amorphous WO3 with 4.1 OH per nm² (a model of tungsten's native oxide) versus amorphous HfO2 with 6.7 OH per nm², initial uptake of MoO2Cl2 with no inhibitor, precursor at 10 Pa
functional: transition-state theory on HSE06-D3(BJ)//r2SCAN+rVV10 (no better than guessing on published processes)
remark: r2SCAN+rVV10 missed its lab check on sticking probabilities; first steps on ideal surfaces, not a film's selectivity; one patch of a glass that a learned potential made; the limits are for a further step that takes 1 s or no time; this approach missed its lab check on selectivity; uptake on oxidised W may be too low
lower limit of log10 of the uptake rate on oxidised W over that on HfO2 (250 °C): -1.9
lower limit of log10 of the uptake rate on oxidised W over that on HfO2 (400 °C): -2.6
lower limit of log10 of the uptake rate on oxidised W over that on HfO2 (550 °C): -2.9
upper limit of log10 of the uptake rate on oxidised W over that on HfO2 (250 °C): -0.1
upper limit of log10 of the uptake rate on oxidised W over that on HfO2 (400 °C): -0.7
upper limit of log10 of the uptake rate on oxidised W over that on HfO2 (550 °C): -1.3